La$_2$OSe$_2$ in Cmc2$_1$, orthorhombic by r2SCAN+rVV10 → E(VB) − E(VB−1) 0.00 eV
Cl$_4$CuGa in P$\bar{4}$2c, tetragonal by r²SCAN → E(VB) − E(VB−1) 0.00 eV
Ag$_3$Br$_2$F in Cmc2$_1$, orthorhombic by r²SCAN → E(VB) − E(VB−1) 0.27 eV
CsF$_5$HgPd in Imma, orthorhombic by r²SCAN → E(VB) − E(VB−1) 0.62 eV